We ran LAK on r2SCAN geometries on an In atom (bonded to 5 O at 2.04 to 2.20 Å) in amorphous InGaZnO_x (In/Ga/Zn molar ratio 2/1/2) (pristine, quenched model 6) (remark: such values missed their lab check, which had only other elements; a learned potential made the glass) and found that its QCC C_Q for In-115 is 244 MHz. When an In atom (neighbours O at 2.09, 2.09, 2.18, 2.26, 2.28 and 2.32 Å; nearest metal Ga at 3.03 Å; 2.67 Å from the defect) at an O vacancy (charge +2; the missing O was bonded to 2 In and 2 Ga; nearest metals Ga at 2.0 Å, Ga at 2.1 Å, In at 2.6 Å, In at 2.7 Å and In at 3.6 Å) in amorphous oxide of In and Ga in the atomic ratio 3:1 is calculated with LAK on r2SCAN geometries (remark: such values missed their lab check, which had only other elements; a learned potential made the glass), the QCC C_Q for In-115 is -246 MHz and the asymmetry ηQ of the quadrupole coupling tensor is 0.55. We ran r²SCAN on an In atom (bonded to 5 O; 3.69 Å from the defect) at an O vacancy (charge 0; the missing O was bonded to 1 In and 2 Zn; nearest metals Zn at 1.7 Å, In at 1.8 Å, Zn at 2.4 Å, In at 3.5 Å and In at 3.5 Å) in amorphous In-Zn oxide (In:Zn = 2:1) (remark: such values missed their lab check, which had only other elements; a learned potential made the glass; includes a lasting rearrangement of the glass) and found that its QCC C_Q for In-115 is 203 MHz and its asymmetry ηQ of the quadrupole coupling tensor is 0.44. When an In atom (with a share of the trapped electrons; neighbours O at 2.05, 2.18 and 2.21 Å; nearest metal In at 2.90 Å; 2.69 Å from the defect) at an O vacancy holding one H (charge -1; as H on metal; the missing O was bonded to 1 In and 2 Zn; nearest metals Zn at 1.9 Å, Zn at 2.0 Å, In at 2.4 Å, In at 2.7 Å and Zn at 2.8 Å) in amorphous InGaZnO_x (In/Ga/Zn molar ratio 5/1/6) is calculated with r²SCAN (remark: such values missed their lab check, which had only other elements; a learned potential made the glass; metals trap two of the electrons, and in HSE06 such forms are almost never as stable as charge +1), the QCC C_Q for In-115 is -279 MHz and the asymmetry ηQ of the quadrupole coupling tensor is 0.73. We ran LAK on r2SCAN geometries on an In atom (bonded to 5 O; to 6 O without the defect; 2.44 Å from the defect) at an O vacancy (charge +2; the missing O was bonded to 3 In; nearest metals In at 2.2 Å, In at 2.4 Å, In at 2.7 Å, Zn at 2.9 Å and In at 3.4 Å) in amorphous oxide of In and Zn in the atomic ratio 5:1 (remark: such values missed their lab check, which had only other elements; a learned potential made the glass) and found that its QCC C_Q for In-115 is -295 MHz. We ran HSE06 on r2SCAN geometries on an In atom (bonded to 6 O; 3.85 Å from the defect) at interstitial H (charge -1; as H on metal; nearest metals In at 1.8 Å, In at 2.2 Å, In at 2.8 Å, Ga at 3.6 Å and In at 3.6 Å) in amorphous In-Ga-Zn oxide (In:Ga:Zn = 3:1:1) (remark: such values missed their lab check, which had only other elements; a learned potential made the glass; the structure isn't a minimum in HSE06; usually not the lowest form at this charge; includes a lasting rearrangement of the glass) and found that its QCC C_Q for In-115 is 145 MHz. When an In atom (bonded to 5 O; to 4 O without the defect; 3.86 Å from the defect) at an O vacancy holding one H (charge +1; as H on metal; the missing O was bonded to 3 In; nearest metals In at 1.9 Å, In at 2.1 Å, In at 2.3 Å, In at 3.1 Å and Ga at 3.3 Å) in amorphous InGaZnO_x (In/Ga/Zn molar ratio 2/1/1) is calculated with HSE06 on r2SCAN geometries (remark: such values missed their lab check, which had only other elements; a learned potential made the glass), the QCC C_Q for In-115 is 145 MHz. We ran r²SCAN on an In atom (with a share of the trapped electrons; neighbours O at 2.12, 2.23, 2.28 and 2.43 Å; nearest metal Ga at 2.96 Å; 1.72 Å from the defect) at an O vacancy (charge 0; the missing O was bonded to 2 In and 1 Ga; nearest metals In at 1.7 Å, Ga at 1.9 Å, In at 2.4 Å, In at 3.4 Å and In at 3.4 Å) in amorphous oxide of In and Ga in the atomic ratio 2:1 (remark: such values missed their lab check, which had only other elements; a learned potential made the glass; it may ionize in a larger cell) and found that its QCC C_Q for In-115 is -288 MHz and its asymmetry ηQ of the quadrupole coupling tensor is 0.45. We ran LAK on r2SCAN geometries on an In atom (bonded to 5 O at 2.02 to 2.20 Å) in amorphous InGaZnO_x (In/Ga/Zn molar ratio 1/3/6) (pristine, quenched model 7) (remark: such values missed their lab check, which had only other elements; a learned potential made the glass) and found that its QCC C_Q for In-115 is 165 MHz. When an In atom (bonded to 5 O; 3.75 Å from the defect) at an O vacancy with one H 4.2 Å away (charge -1; as H on metal; the missing O was bonded to 4 Zn; the metals nearest to the vacant site are Zn at 1.5 Å, Zn at 1.7 Å, In at 2.1 Å, Zn at 2.7 Å and Zn at 3.3 Å) in amorphous InGaZnO_x (In/Ga/Zn molar ratio 1/1/4) is calculated with LAK on r2SCAN geometries (remark: such values missed their lab check, which had only other elements; a learned potential made the glass; it may ionize in a larger cell; metals trap two of the electrons, and in HSE06 such forms are almost never as stable as charge +1), the QCC C_Q for In-115 is 199 MHz. When an In atom (bonded to 6 O; 3.68 Å from the defect) at an O vacancy with one H 2.8 Å away (charge -1; as H on metal; the missing O was bonded to 4 In; the metals nearest to the vacant site are In at 1.8 Å, In at 2.1 Å, In at 2.1 Å, In at 2.6 Å and In at 3.7 Å) in amorphous In2O3 is calculated with HSE06 on r2SCAN geometries (remark: such values missed their lab check, which had only other elements; a learned potential made the glass; it may ionize in a larger cell; metals trap two of the electrons, and in HSE06 such forms are almost never as stable as charge +1), the QCC C_Q for In-115 is 304 MHz. We ran HSE06 on r2SCAN geometries on an In atom (with a share of the trapped electrons; neighbours O at 2.08, 2.25 and 2.37 Å; nearest metal Zn at 2.81 Å; 2.73 Å from the defect) at interstitial H (charge -1; as a hydroxyl; nearest metals In at 2.3 Å, Zn at 2.5 Å, In at 2.5 Å, In at 2.7 Å and Zn at 3.0 Å) in amorphous InGaZnO_x (In/Ga/Zn molar ratio 5/1/3) (remark: such values missed their lab check, which had only other elements; a learned potential made the glass; metals trap two of the electrons, and in HSE06 such forms are almost never as stable as charge +1; includes a lasting rearrangement of the glass) and found that its QCC C_Q for In-115 is -394 MHz and its asymmetry ηQ of the quadrupole coupling tensor is 0.41. When an In atom (bonded to 6 O; 3.55 Å from the defect) at an O vacancy (charge +2; the missing O was bonded to 2 In and 2 Zn; nearest metals In at 2.4 Å, In at 2.7 Å, Zn at 2.7 Å, Zn at 2.7 Å and Zn at 2.7 Å) in amorphous oxide of In and Zn in the atomic ratio 1:1 is calculated with LAK on r2SCAN geometries (remark: such values missed their lab check, which had only other elements; a learned potential made the glass), the QCC C_Q for In-115 is -203 MHz. When an In atom (bonded to 5 O; 3.39 Å from the defect) at an O vacancy with one H 2.2 Å away (charge -1; as H on metal; the missing O was bonded to 1 Ga and 2 Zn; the metals nearest to the vacant site are In at 1.6 Å, In at 1.8 Å, Ga at 2.5 Å, Zn at 2.6 Å and Zn at 3.2 Å) in amorphous In-Ga-Zn oxide (In:Ga:Zn = 2:1:3) is calculated with LAK on r2SCAN geometries (remark: such values missed their lab check, which had only other elements; a learned potential made the glass; the structure isn't a minimum in HSE06; metals trap two of the electrons, and in HSE06 such forms are almost never as stable as charge +1; includes a lasting rearrangement of the glass), the QCC C_Q for In-115 is 203 MHz. We ran LAK on r2SCAN geometries on an In atom (bonded to 5 O; to 6 O without the defect; 2.19 Å from the defect) at an O vacancy (charge +2; the missing O was bonded to 3 In and 1 Zn; nearest metals In at 2.2 Å, Zn at 2.2 Å, In at 2.5 Å, In at 2.5 Å and Zn at 3.2 Å) in amorphous In-Zn oxide (In:Zn = 1:2) (remark: such values missed their lab check, which had only other elements; a learned potential made the glass; includes a lasting rearrangement of the glass; the sign means little, as η is near 1) and found that its QCC C_Q for In-115 is -252 MHz. When an In atom (bonded to 5 O at 2.06 to 2.20 Å) in amorphous oxide of In and Ga in the atomic ratio 1:1 (pristine, quenched model 7) is calculated with LAK on r2SCAN geometries (remark: such values missed their lab check, which had only other elements; a learned potential made the glass), the QCC C_Q for In-115 is 249 MHz. When an In atom (bonded to 5 O; to 6 O without the defect; 2.30 Å from the defect) at an O vacancy (charge +2; the missing O was bonded to 2 In and 1 Zn; nearest metals In at 2.3 Å, Zn at 2.4 Å, In at 2.6 Å, Zn at 2.9 Å and In at 3.1 Å) in amorphous InGaZnO_x (In/Ga/Zn molar ratio 4/1/1) is calculated with r²SCAN (remark: such values missed their lab check, which had only other elements; a learned potential made the glass; the sign means little, as η is near 1), the QCC C_Q for In-115 is 385 MHz and the asymmetry ηQ of the quadrupole coupling tensor is 0.95. When an In atom (bonded to 6 O at 2.10 to 2.39 Å) in amorphous In-Ga oxide (In:Ga = 1:2) (defect-free, quenched sample 7) is calculated with r2SCAN with semicore states (remark: such values missed their lab check, which had only other elements; a learned potential made the glass), the QCC C_Q for In-115 is 161 MHz. We ran r²SCAN on an In atom (bonded to 5 O; 3.97 Å from the defect) at an O vacancy holding two H (charge 0; as two H on metals; the missing O was bonded to 4 In; nearest metals In at 2.1 Å, In at 2.2 Å, In at 2.5 Å, In at 2.5 Å and Ga at 3.6 Å) in amorphous InGaZnO_x (In/Ga/Zn molar ratio 3/1/2) (remark: such values missed their lab check, which had only other elements; a learned potential made the glass) and found that its QCC C_Q for In-115 is -210 MHz and its asymmetry ηQ of the quadrupole coupling tensor is 0.54. We ran LAK on r2SCAN geometries on an In atom (bonded to 5 O; 2.94 Å from the defect) at an O vacancy with one H 2.6 Å away (charge -1; as H on metal; the missing O was bonded to 3 In; the metals nearest to the vacant site are In at 1.9 Å, In at 2.2 Å, In at 2.3 Å, In at 2.9 Å and Zn at 3.2 Å) in amorphous InGaZnO_x (In/Ga/Zn molar ratio 10/1/1) (remark: such values missed their lab check, which had only other elements; a learned potential made the glass; it may ionize in a larger cell; metals trap two of the electrons, and in HSE06 such forms are almost never as stable as charge +1) and found that its QCC C_Q for In-115 is -181 MHz. When an In atom (neighbours O at 2.12, 2.12, 2.14 and 2.16 Å; H at 1.80 Å; nearest metal Zn at 2.98 Å; 1.8 Å from the defect) at interstitial H (charge -1; as H on metal; nearest metals In at 1.8 Å, In at 2.2 Å, Zn at 2.4 Å, Ga at 3.1 Å and Ga at 3.3 Å) in amorphous InGaZnO4 is calculated with LAK on r2SCAN geometries (remark: such values missed their lab check, which had only other elements; a learned potential made the glass; usually not the lowest form at this charge; includes a lasting rearrangement of the glass), the QCC C_Q for In-115 is 327 MHz and the asymmetry ηQ of the quadrupole coupling tensor is 0.54.